- intermetallic TiCo7 (space group P-6m2), +1.5% biaxial strain in the (0001) plane, other dimensions held: PBEsol (remark: doubtful) theoretical band gap 0.00 eV
- intermetallic Zr2PtPdGa2 (space group P-6m2): r²SCAN density 10.09 g/cm³, mean distance to the nearest neighbour 2.704 Å, lattice constant a 4.477 Å, lattice constant c 5.910 Å, mean distance from the Zr site to its 14 nearest neighbours 2.974 Å